Simulation summary

| formula | space group | case | theory | electron affinity χ [eV] |
|---|---|---|---|---|
| cubic Cs₂PdF₆ (cesium palladium fluoride) | Fm3̄m | (110) face, 6.3 Å film | DFT-PBEsol | 4.77 |
| Sc₂O₃ (scandium oxide) | - | (0001) film, about 7 Å thick | WC | 3.61 |